formula & case & method & remark & result \\
\hline
single O atom inserted into amorphous Ru$_{50}$Ta$_{50}$ & in one cell, at the highest saddle of the easiest endless path, with nearby atoms Ta 2.01, Ta 2.05, Ru 2.11, Ru 2.29 Å away & r2SCAN meta-GGA & a learned potential made the glass; no mode is imaginary here, as the unstable one also moves the host & lowest of the three O vibrational frequencies with host atoms fixed 91 1/cm; intermediate of the three vibrational eigenfrequencies of the O atom in a static host 343 1/cm; vibrational frequency ν$_{max}$ of O (highest of 3 modes, fixed host) 596 1/cm \\
subsurface interstitial O under the Al-terminated γ-TiAl(110) surface & indices of the four-atom cell, 1.5 O atoms/nm², most stable site up to 2.15 Å deep & rev-vdW-DF2 & - & lowest of the three vibrational frequencies of O (host atoms fixed) 352 1/cm; O vib. freq. (fixed host, 2nd highest of 3 modes) 450 1/cm; vibrational wavenumber of O in the frozen host (highest of its three modes) 486 1/cm \\